Computed values

In3PAsSb [Imm2], (010) surface, 8.9 Å film | GGA-PBE | CBM depth below vacuum: 4.12 eV
BrHfN, 2D sheet | GGA-PBEsol | CBM depth below vacuum: 4.05 eV
N2SiZn(11-20) surface [P3m1], t_film = 13.8 Å | GGA-PBEsol | CBM depth below vacuum: 4.05 eV
greenockite (CdS), (10-10) slab, t_film = 10.7 Å | GGA-PBE | CBM depth below vacuum: 4.39 eV [experimental value: CdS (P63mc): electron affinity 4.5 eV]
Sb3ScSe2Te4, 2D sheet | GGA-PBE (remark: doubtful) | CBM depth below vacuum: 4.02 eV
KO3Br [R3m], (11-20) surface, 5.9 Å film | WC | CBM depth below vacuum: 2.13 eV
W3S5Se, neutral W vacancy (next to 5 S and 1 Se) in a sheet, 27-atom cell | GGA-PBE (remark: doubtful) | CBM depth below vacuum: 5.11 eV
S2Si [P21/c], 2D sheet, layer count 2 | PBEsol+D3 | CBM depth below vacuum: 3.36 eV
alpha-As2Se3, 2D sheet, layer count 2 | r²SCAN+D3(BJ) | CBM depth below vacuum: 3.77 eV
Ba2LaO6Ta(010) surface [C2/m], t_film = 6.1 Å | GGA-PBEsol | CBM depth below vacuum: 2.30 eV
wurtzite MgTe(10-10) surface, t_film = 4.0 Å | DFT-LDA | CBM depth below vacuum: 3.31 eV
ordered Hf0.5Zr0.5PCl [Pm], 2D sheet, number of layers: 1 | PBE+D3(BJ) (remark: doubtful) | CBM depth below vacuum: 4.57 eV
lautite (AsCuS) [Pnma], (100) slab, t_film = 16.9 Å | r²SCAN | CBM depth below vacuum: 4.21 eV
ordered Mg0.25Cd0.75Te(11-20) surface [R3m], t_film = 11.5 Å | DFT-LDA | CBM depth below vacuum: 3.88 eV
In2AlNP2 [P3m1], (11-20) surface, 3.8 Å film | GGA-PBEsol | CBM depth below vacuum: 3.80 eV
skippenite (Bi2Se2Te) [R-3m], sheet, 3 layers | r²SCAN+D3(BJ) | CBM depth below vacuum: 4.73 eV